MgIn2GeN4 (I-42m) was studied in TM, where its calculated smallest valence-to-conduction band gap at the same k-point equals 0.854 eV.
Within HSE12s, hexagonal Sc2CSe (P6_3/mmc) (constrained to the Y2CSe lattice) is found to have a calculated smallest valence-to-conduction band gap at the same k-point of 1.675 eV.
tetragonal Mg2SiGeSb4 (I-4) was studied in B1WC, where its calculated smallest valence-to-conduction band gap at the same k-point equals 1.431 eV.
triclinic SnPbGe2Si8 (P1) (+1.2% biaxial strain parallel to (010)) was studied in DFT (LDA) (remark: doubtful: the gap is so narrow that the bands may be crossed or inverted), where its calculated smallest valence-to-conduction band gap at the same k-point equals 0.331 eV.
Within DFT-HSE06, rhombohedral K2LiSb (R3m) is found to have a calculated smallest valence-to-conduction band gap at the same k-point of 1.229 eV.
triclinic ordered Mo0.75W0.25O3 (P1) (+1.5% biaxial strain parallel to (001)) was studied in DFT-HSE06, where its calculated smallest valence-to-conduction band gap at the same k-point equals 2.765 eV, its strain energy equals 0.913 meV atom⁻¹ and its direction-averaged in-plane stress σip (positive for tension) equals 0.381 GPa.
InGaSeTe (P3m1) (-1.5% biaxial strain in the (0001) plane, other dimensions held) was studied in HSE06+D3, where its calculated smallest valence-to-conduction band gap at the same k-point equals 1.037 eV, its strain energy equals 4.105 meV atom⁻¹ and its direction-averaged in-plane stress σip (positive for tension) equals -1.422 GPa.
monoclinic Mg3VO4 (P2/c) (-3.6% biaxial strain parallel to (100)) was studied in DFT-HSE06, where its calculated smallest valence-to-conduction band gap at the same k-point equals 3.779 eV, its largest local magnetic moment (spin contribution) equals 2.281 Bohr magnetons and its direction-averaged in-plane stress σip (positive for tension) equals -15.45 GPa.